Simulation summary

hexagonal TiRh₃ [P6₃/mmc]
functional: RPA@r²SCAN
formation energy: -0.6 eV per atom

HfMnCoRh [F-43m]
functional: PET-OMat-S (machine-learned potential)
formation energy: -0.4 eV per atom

monoclinic V₂Ta₃Si₄ [P2₁/c]
functional: r2SCAN
formation energy: -0.6 eV per atom

rhombohedral Pt₃Cu₄ [R3m]
functional: r2SCAN
V/N: 13 Å^3/atom

orthorhombic Ag₂InAsS₄ [Fmm2]
functional: AM05
remark: doubtful: the cells may differ in a second way, such as a distortion that only some of them made, so their differences needn't come from the stated change
theoretical electronic band gap: 0.5 eV

tetragonal NaCuHgSnTe₄ [I4̄]
functional: PBEsol
V/N: 33 Å^3/atom

cubic CoNi₅O₈ [F4̄3m], +2% biaxial strain in (111), no Poisson relaxation
functional: CHGNet 0.3.0 (machine-learned potential)
strain energy per atom: 4.606 meV per atom
mean in-plane stress σ_∥ (positive = tensile): 3.391 GPa

cubic K₂SnI₆ [Fm3̄m]
functional: r2SCAN
theoretical E_g^dir: 0.299 eV

monoclinic Zr₂SnSSe₅ [Cm], +1.6% biaxial strain in (001), no Poisson relaxation
functional: r²SCAN+D3(BJ)
mean nearest-neighbour (NN) spacing: 2.642 angstrom
smallest first-neighbour distance of sulfur: 2.539 angstrom
distance from sulfur to the furthest atom in its first coordination sphere: 2.693 angstrom

monoclinic Li₃MgRu₄Zn₄ [Cm]
functional: r2SCAN
density of states N(E) averaged over approximately E_F ± 0.4 eV: 0.449 states/eV per atom
VRH shear modulus G: 36.37 GPa
Hill Young's modulus E_H: 99.28 GPa
Poisson's ratio (Voigt–Reuss–Hill average): 0.365
isotropic aggregate V_P: 4.841 km s⁻¹
polycrystalline transverse sound velocity: 2.232 km s⁻¹

mu-Ta₆Ni₇
functional: PET-OMat-S (machine-learned potential)
frequency of the lowest Γ-point optical mode (negative values denote imaginary frequencies): 59.64 cm⁻¹

tetragonal Ir₂Ni₄Al₂C [P4/mmm]
functional: PBEsol
density of states N(E) averaged over approximately E_F ± 0.2 eV: 0.243 states/eV per atom

orthorhombic Co₅Ni [Cmmm], [100] axis strained uniaxially by -0.8%
functional: EAM (force field)
strain energy per atom: 0.339 meV per atom
stress along the uniaxial loading direction (positive for tension): -0.647 GPa

cubic SrTiO₃ [Pm3̄m]
functional: PBEsol+U
relative energy E_rel (reference: P4mm structure): 0.000 meV per atom

tetragonal Ba₂ZrSnO₆ [P4/mmm]
functional: PBEsol
lattice parameter along the a axis: 4.166 angstrom
c lattice constant: 8.260 angstrom
crystallographic density D_x: 6.726 g/cm³
mean nearest-neighbour (NN) spacing: 2.238 angstrom

rhombohedral Sr₂CaB₆O₁₂ [R3̄]
functional: r²SCANh
strong optical absorption onset E_onset at 10 μm⁻¹: 8.169 eV
reflectance R at λ = 589 nm: 5.741 %
optical constant n at 589 nm: 1.630
extinction coefficient k at 589 nm: 0.000
optical constant n at 193 nm: 1.819
extinction coefficient k at 193 nm: 0.000

MnS2 [P63mc]
functional: optB88-vdW
remark: doubtful: it includes the strain energy of another functional's geometry
formation energy: -0.9 eV per atom
expt.: MnS2 (Pa-3): formation enthalpy = -223.9 kJ/mol (298 K)

rhombohedral Cu₃TaS₃Te [R3m], [11̄00] axis strained uniaxially by -2%
functional: HSE06
c lattice constant: 9.509 angstrom
crystallographic density D_x: 5.468 g/cm³
mean nearest-neighbour (NN) spacing: 2.354 angstrom
smallest first-neighbour distance of tellurium: 2.622 angstrom
distance from tellurium to the furthest atom in its first coordination sphere: 2.636 angstrom
mean transverse normal strain: 0.560 %

orthorhombic HfMoWN₃ [Imm2], at 7.5 GPa
functional: r2SCAN
V/N: 11 Å^3/atom

monoclinic LaIn₂BiSe₄ [P2/m], under biaxial strain of +2.4% in the (010) plane
functional: SOGGA
theoretical electronic band gap: 0.0 eV

Al3InN4 [Pm-3m]
functional: TASK
strong optical absorption onset E_onset at 10 μm⁻¹: 5.768 eV
reflectance R at λ = 589 nm: 13.93 %
optical constant n at 589 nm: 2.191
extinction coefficient k at 589 nm: 0.000
optical constant n at 193 nm: 2.767
extinction coefficient k at 193 nm: 0.284

trigonal Pb₂CdZnO₂S₂ [P3m1]
functional: TASK
remark: doubtful
average electron effective mass: 0.41 m_0

ZnIn2Se4 [R3m]
functional: revPBE0
theoretical E_g^dir: 1.444 eV
expt.: ZnIn2Se4 (phase not stated): smallest direct gap = 2.0 eV

Cu2TiCl6 [R3]
functional: r²SCAN+D3(BJ)
crystallographic density D_x: 3.338 g/cm³
mean nearest-neighbour (NN) spacing: 2.226 angstrom
lattice parameter along the a axis: 6.229 angstrom
c lattice constant: 17.22 angstrom
mean distance between the titanium site and the 6 closest atoms: 2.365 angstrom